crystal  case  functional  average nearest-neighbor distance [angstrom]  shortest Si–X distance (X in the first shell) [angstrom]  longest Si bond length in the first coordination shell [angstrom]
orthorhombic Ni₂Si  +2% axial strain along [010] at fixed cross-section  r2SCAN  2.312  2.295  2.690